## Zn2MnTe3 (zinc manganese telluride) (Cc, #9), (33-1) surface plane, outermost layer Zn2MnTe3, subsurface Zn2MnTe3, from the bulk band edges
r²SCAN+rVV10 results
ionisation energy: 5.54 eV

## RbLiO (Pnma), (101) surface, ending in 2 Rb over O, from the bulk band edges
r2SCAN results
ionisation energy: 2.59 eV

## Ag2TeS3 (Cc), (010) surface, ending in S over Ag, from the bulk band edges
HSE06 results
ionisation energy: 6.53 eV

## CuCoO3 (R-3), (01-12) surface, ending in 2 O over CuCo, from the bulk band edges
r²SCAN+U results
ionisation energy: 6.37 eV

## Sr3Se2S (10-10) (P-3m1, #164), outermost layer Se (out of SrSe), subsurface Sr (out of SrSe) and SrS, from the bulk band edges
r²SCAN+rVV10 results
ionisation energy: 6.66 eV

## SbOCl (001) (P2_1/c, #14), outermost layer SbO, subsurface Cl, from the bulk band edges
HSE06 results
ionisation energy: 6.74 eV

## CaBiCuSe3 (calcium bismuth copper selenide) (P2_1/m, #11), (10-1) surface plane, outermost layer Ca, subsurface Se, from the bulk band edges
r²SCAN+rVV10 results
ionisation energy: 3.56 eV

## MgCdSi2P4 (I-4), (101) surface, ending in half a plane of Cd over P, from the bulk band edges
HSE06 results
ionisation energy: 6.01 eV

## Ba2Cu2ThS5 (barium copper thorium sulfide) (C2/m, #12), (001) surface plane, outermost layer Cu, subsurface BaS, from the bulk band edges
HSE06 results
ionisation energy: 4.55 eV

## Mg2SnGeN4 (Pmn21), (010) surface, ending in Mg2N2 over SnGeN, from the bulk band edges
HSE06 results
ionisation energy: 5.52 eV

## Bi4O7 (bismuth oxide) (P-1, #2), (100) surface plane, outermost layer a half layer of Bi2O2, subsurface 3 O, from the bulk band edges
r2SCAN results
ionisation energy: 6.25 eV

## hexagonal La(OH)3 (10-10), outermost layer O, subsurface 2 H, from the bulk band edges
r2SCAN results
ionisation energy: 5.73 eV

## CaZn2Sb2 (calcium zinc antimonide) (P-3m1, #164), (10-11) surface plane, outermost layer Zn, subsurface Sb, from the bulk band edges
HSE06 results
ionisation energy: 3.93 eV

## CdBeS2 (cadmium beryllium sulfide) (I-42d, #122), (001) surface plane, outermost layer Be (out of CdBe), subsurface 2 S, from the bulk band edges
HSE06 results
ionisation energy: 6.67 eV

## CaGe2VO7 (001) (C2, #5), outermost layer O, subsurface Ge, from the bulk band edges
HSE06 results
ionisation energy: 6.66 eV

## CuAu-ordered Ga2AsP (P-4m2), (100) surface, ending in GaAs over GaP, from the bulk band edges
r2SCAN results
ionisation energy: 5.26 eV

## M'-type TmTaO4 (11-1), outermost layer O, subsurface 2 O, from the bulk band edges
HSE06 results
remark: 4f levels left out
ionisation energy: 8.40 eV

## SnS2O6F2 (010) (P2_1/c, #14), outermost layer 2 O, subsurface S, OF and OF, from the bulk band edges
r²SCAN+rVV10 results
ionisation energy: 8.42 eV

## Ag2CdSnTe4 (silver cadmium tin telluride) (I-42m, #121), (110) surface plane, outermost layer CdSnTe2, subsurface Ag2Te2, from the bulk band edges
HSE06 results
ionisation energy: 5.25 eV

## SnO2 (tin oxide) (Pbcn, #60), (010) surface plane, outermost layer 2 O, subsurface 2 Sn, from the bulk band edges
HSE06 results
ionisation energy: 8.52 eV
measured: SnO2 (P42/mnm): ionisation energy 8.6 eV

## defect chalcopyrite ZnAl2Se4 (110), outermost layer a half layer of AlSe2, subsurface ZnAlSe2, from the bulk band edges
HSE06 results
ionisation energy: 7.27 eV

## KBrO4 (100) (Pnma, #62), outermost layer O, subsurface K, from the bulk band edges
HSE06 results
ionisation energy: 8.44 eV

## C2H4LiO5P (P21/c), (021) surface, ending in half a plane of H over LiO, from the bulk band edges
r²SCAN+rVV10 results
ionisation energy: 7.23 eV

## Ba2Mg12Sn7 (P-3), (11-20) surface, ending in Mg over Sn, from the bulk band edges
HSE06 results
ionisation energy: 3.60 eV